With r2SCAN+U, we obtain for Li2FeSnO4 [I-4m2] a total magnetic moment per atom of 0.00 Bohr magnetons per atom.
With r²SCAN, we obtain for TlPd2TiO5 [Imma] an average volume per atom of 12.7 Å^3/atom.
Calculations on La3Ti2N6 [I4/mmm] with r²SCAN yield a calculated band gap E_g of 0.00 eV.
With r²SCAN, we obtain for MgNiFeRuO6 [R3] a bulk modulus B of 184 GPa.
Calculations on AlMnBa2N3 [#186] with r²SCAN yield a ΔE_f of -0.79 eV atom⁻¹.
With r²SCAN, we obtain for Fe6SiB [#11] a density of 7.00 g cm⁻³, an E_compound − E_competing phases of 120 meV atom⁻¹, an E_coh per atom of 4.94 eV atom⁻¹ and a D(E_F) of 0.48 per eV per atom.
Calculations on Ga2Ge3N4 [#1] with r²SCAN yield a density of 5.92 g cm⁻³, an E_compound − E_competing phases of 306 meV atom⁻¹ and an E_coh per atom of 4.10 eV atom⁻¹.
With r²SCAN, we obtain for CuRu [#51] a density of 10.84 g cm⁻³, an E_compound − E_competing phases of 31 meV atom⁻¹, an E_coh per atom of 5.06 eV atom⁻¹ and a D(E_F) of 0.57 per eV per atom.
Calculations on FeCoSr4N4 [#11] with r²SCAN (remark: the magnetic order is undecided) yield a max. atomic moment of 1.82 Bohr magnetons, a saturation magnetization of 0.00 T and a spin polarization ratio at the Fermi energy (absolute value) of 0.00 %.
Calculations on bcc Fe [Im-3m] with r²SCAN yield a density of 7.88 g cm⁻³, an E_compound − E_competing phases of 0 meV atom⁻¹, an E_coh per atom of 4.66 eV atom⁻¹ and a D(E_F) of 0.73 per eV per atom. Measurements on Fe (Im-3m) find a density of 7.86 g/cm³ (pure) and a cohesive energy of 415.5 kJ/mol (heat of sublimation).
Calculations on Cs5InTe4 [I-42m] with r2SCAN+rVV10 yield a calculated band gap E_g of 2.17 eV.
Calculations on PtZn3O5 [#2] with r²SCAN yield a total magnetic moment per atom of 0.00 Bohr magnetons per atom.
Calculations on PtY [#221] with r²SCAN yield a calculated band gap E_g of 0.00 eV.
Calculations on Co2MnYB2 [#191] with r²SCAN yield an average volume per atom of 11.2 Å^3/atom.
With r²SCAN, we obtain for a (001)-oriented surface of Cu4I3Br [#6] a surface energy σ of 0.03 J/m^2.
With r²SCAN, we obtain for TiTl4O4 [#82] an average volume per atom of 21.5 Å^3/atom.
Calculations on Fe4Ge3Si [#146] (double counting: fixed, bands: r2scan, kelvin: 600) with r2SCAN+DMFT at 600 K with a fixed double counting, paramagnetic yield a paramagnetic DMFT band gap of 0.0 eV, a largest long-lived local moment along one axis in paramagnetic DMFT of 0.48 Bohr magnetons and a largest instantaneous local magnetic moment along one axis from DMFT of 1.73 Bohr magnetons.
With r²SCAN, we obtain for lanthanum yttriate [#8] a modulus of rigidity (G) of 51 GPa and an E of 136 GPa.
Calculations on Pt2NiSc2Si2 [#55] with r²SCAN yield a total magnetic moment per atom of 0.00 Bohr magnetons per atom.
Calculations on RuMn3Lu2 [#194] with r²SCAN yield a max. atomic moment of 3.51 Bohr magnetons, a saturation magnetization of 0.00 T, a spin polarization ratio at the Fermi energy (absolute value) of 0.00 % and an energy of the lowest non-ferromagnetic order relative to the ferromagnetic state of -245 meV per magnetic atom.
With r²SCAN, we obtain for a (110)-oriented surface of L10 iron palladium a surface energy σ of 1.95 J/m^2.
With r2SCAN+rVV10, we obtain for GaPdS3 [#166] an average volume per atom of 19.0 Å^3/atom.
Calculations on NiFeHfO5 [Pbca] with r2SCAN+U yield a total magnetic moment per atom of 0.00 Bohr magnetons per atom.
Calculations on chalcopyrite-type copper iron diselenide with r²SCAN yield a bulk modulus B of 71 GPa.
Calculations on LiMnF3 [R3c] with r2SCAN+U yield a total magnetic moment per atom of 0.00 Bohr magnetons per atom.
Calculations on Mo2MgSe7 [#1] with r2SCAN+rVV10 yield a total magnetic moment per atom of 0.00 Bohr magnetons per atom.
With the RPA on a reaction (on r2SCAN's orbitals), we obtain for FeCs2H8 [#121] (reaction: emptying_H2) an average energy to remove all H2 in the random phase approximation of 0.25 eV per molecule.
With r2SCAN+U, we obtain for CoPr2O4 [#64] an average volume per atom of 13.6 Å^3/atom.
Calculations on NbMn [Pm-3m] with r²SCAN yield an average volume per atom of 14.2 Å^3/atom.
Calculations on CuLaO2 [#123] with r²SCAN yield a modulus of rigidity (G) of 59 GPa and an E of 156 GPa.
With r²SCAN, we obtain for OsRbO4 [#141] a ΔE_f of -1.37 eV atom⁻¹.
Calculations on PbAlF7 [P2/c] with r²SCAN yield an average volume per atom of 11.7 Å^3/atom.